Compound & Case & Functional & R(Cu-O_LG) in the reactant, LG = leaving group [Å] & Summed Wiberg-Mayer bond order to the departing ligand & Relaxed force constant of the breaking bond [N/m] & q$_{Bader}$(LG), reactant (LG = leaving group) [e] & D$_{e}$ to unrelaxed fragments [kJ/mol] \\
\hline
the gas-phase reaction Cu(hfac)(OH2) → Cu(hfac) + H2O & hfac: hexafluoroacetylacetonato & PBE0-D3(BJ) & 1.948 & 0.24 & 108 & 0.09 & 109 \\